Computed values

Calculations on Bi impurity at the Sigma 11 (332) symmetric tilt boundary about [1-10] in fcc Cu (solute on the Cu site 2.4 Å away from the interface plane, boundary area of 1.20 nm² per solute atom) with r2SCAN meta-GGA (remark: this method missed its lab check) yield an E_seg vs. substitutional solute in bulk Cu (E_seg < 0: segregation favored) of -0.26 eV.